Computed values

Compound & Space group & Case & Method & Average DOS within approximately ±0.2 eV of the Fermi level [states/eV per atom] \\
\hline
Ru2NiSi6 & Immm & (100) surface, 7.7 Å film & GGA-PBEsol & 0.417 \\